Simulation summary

At the r2SCAN meta-GGA level, a Bi2CuO4(110) slab (space group P4/ncc) (outermost layer half a layer of Bi, subsurface 2 O, from the bulk band edges) shows an electron affinity χ of 2.6 eV. According to HSE06 hybrid DFT, an ordered Hf0.5Zr0.5O2(101) slab (space group I41md) (outermost layer 2 O, subsurface 2 O and HfZr3, from the bulk band edges) has an electron affinity χ of 2.3 eV. According to r2SCAN meta-GGA, a rhombohedral K2LiAlF6(0001) slab (space group R-3m) (outermost layer half a layer of Li, subsurface K, from the bulk band edges) has an electron affinity χ of -1.3 eV. At the r2SCAN+rVV10 level, a CdZnTeSe(010) slab (space group Cc) (outermost layer CdTe, subsurface ZnSe, from the bulk band edges) shows an electron affinity χ of 4.3 eV. At the r2SCAN+rVV10 level, a Bi2GeS4(011) slab (space group Pnma) (outermost layer S, subsurface BiS, from the bulk band edges) shows an electron affinity χ of 4.3 eV. At the r2SCAN+rVV10 level, a SrBi2O4(60-1) slab (space group C2/m) (outermost layer Bi, subsurface O (out of 4 O), half a layer of O, Bi, Sr, Bi, half a layer of O, 3 O (out of 4 O), Bi and Sr, from the bulk band edges) shows an electron affinity χ of 2.0 eV. At the r2SCAN+U level, a BaMn3(P2O7)2(100) slab (space group P21/c) (outermost layer half a layer of MnO2, subsurface O, from the bulk band edges) shows an electron affinity χ of 2.9 eV. At the r2SCAN meta-GGA level, the (110) surface of Rb3AuPb4 (space group Pmmn) (ending in half a plane of Rb over Rb and Pb, from the bulk band edges) shows an electron affinity χ of 1.8 eV. According to HSE06 hybrid DFT, a NiSb2F8(110) slab (space group C2/c) (outermost layer 2 F, subsurface Sb, from the bulk band edges) has an electron affinity χ of 3.5 eV. According to r2SCAN+U, the (110) surface of NiSO4 (space group Cmcm) (ending in O over S and 2 O, from the bulk band edges) has an electron affinity χ of 6.4 eV. According to r2SCAN+rVV10, a Cd3Zn2TeSe4(010) slab (space group Imm2) (outermost layer CdSe, subsurface Zn, from the bulk band edges) has an electron affinity χ of 4.6 eV. At the r2SCAN meta-GGA level, a TeSeO4(010) slab (space group Cc) (outermost layer O, subsurface TeO2, from the bulk band edges) shows an electron affinity χ of 4.0 eV. At the HSE06 hybrid DFT level, a GaIrS(011) slab (space group Pmn21) (outermost layer half a layer of Ga, subsurface S and Ir, from the bulk band edges) shows an electron affinity χ of 4.6 eV. According to HSE06 hybrid DFT, a SbAsO4(001) slab (space group P21/m) (outermost layer Sb, subsurface 2 O, from the bulk band edges) has an electron affinity χ of 2.3 eV. At the r2SCAN+rVV10 level, an ordered ZnTe0.75Se0.25(110) slab (space group P-43m) (outermost layer Zn2TeSe, subsurface Zn2Te2, from the bulk band edges) shows an electron affinity χ of 3.9 eV. According to HSE06 hybrid DFT, a CaZn2N2(0001) slab (space group P-3m1) (outermost layer Zn, subsurface N, from the bulk band edges) has an electron affinity χ of 2.3 eV. According to r2SCAN meta-GGA, a SrZn2F6(10-11) slab (space group P-31m) (outermost layer F, subsurface F and Zn, from the bulk band edges) has an electron affinity χ of 2.8 eV. As measured, ZnS (phase not stated) has an electron affinity of 4 eV. According to r2SCAN meta-GGA, the (21-30) surface of wurtzite ZnS (space group P63mc) (ending in ZnS over ZnS, from the bulk band edges) has an electron affinity χ of 3.5 eV. According to HSE06 hybrid DFT, a ZnInGaSe4(110) slab (space group I-4) (outermost layer half a layer of InSe2, subsurface Se, from the bulk band edges) has an electron affinity χ of 4.4 eV. According to HSE06 hybrid DFT, a Ru2HfSi(111) slab (space group Fm-3m) (outermost layer half a layer of Ru, subsurface Hf, from the bulk band edges) has an electron affinity χ of 2.5 eV. According to r2SCAN meta-GGA, a MgSiTeO6(10-12) slab (space group P-31c) (outermost layer 2 O, subsurface O, from the bulk band edges) has an electron affinity χ of 4.5 eV. At the r2SCAN+rVV10 level, the (100) surface of MoO2(NO3)2 (space group P21/c) (ending in O over ON, from the bulk band edges) shows an electron affinity χ of 5.5 eV. According to r2SCAN meta-GGA, a Sr4Nb2O9(0001) slab (space group P63/m) (outermost layer half a layer of Sr, subsurface 3 O, from the bulk band edges) has an electron affinity χ of -0.5 eV. According to r2SCAN+rVV10, a MgCl2·H2O(100) slab (space group Pnma) (outermost layer Cl, subsurface H, from the bulk band edges) has an electron affinity χ of 1.6 eV. According to r2SCAN meta-GGA, a Hf2Ru3Sb2(10-11) slab (space group R3m) (outermost layer Hf, subsurface Ru, Sb, Ru, Hf and Ru, from the bulk band edges) has an electron affinity χ of 2.5 eV. According to r2SCAN+rVV10, a rock-salt PbPo(110) slab (outermost layer PbPo, subsurface PbPo, from the bulk band edges) has an electron affinity χ of 4.0 eV. According to r2SCAN meta-GGA, a SrAlNbO5(110) slab (space group C2/c) (outermost layer Al, subsurface O, from the bulk band edges) has an electron affinity χ of 5.0 eV. At the r2SCAN+rVV10 level, a Ba3In2P4(110) slab (space group C2/c) (outermost layer InP, subsurface Ba, from the bulk band edges) shows an electron affinity χ of 2.3 eV. At the HSE06 hybrid DFT level, the (10-11) surface of Ba3Mn2PtO9 (space group R-3m) (ending in BaO over Ba, from the bulk band edges) shows an electron affinity χ of 1.3 eV. According to HSE06 hybrid DFT, the (100) surface of Rb2WS4 (space group Pnma) (ending in RbS2 over S, half a plane of W and Rb, from the bulk band edges) has an electron affinity χ of 3.5 eV. At the r2SCAN+U level, a FeSnF4(001) slab (space group P-1) (outermost layer Sn, subsurface 2 F, from the bulk band edges) shows an electron affinity χ of 2.5 eV. At the HSE06 hybrid DFT level, a stannite CuZn2GaSe4(110) slab (outermost layer CuGaSe2, subsurface Zn2Se2, from the bulk band edges) shows an electron affinity χ of 4.0 eV.